Simulation summary

Q: What does r2SCAN give for Ti$_{2}$AlC (R$\bar{3}$m, rhombohedral)?
A: The density is 4.04 g/cm³, the energy above competing phases is 80 meV/atom, the cohesive energy is 5.86 eV/atom and the states at Fermi level is 0.45 per eV per atom.
Experiment gives Ti2AlC (P63/mmc) a density of 4.11 g/cm³.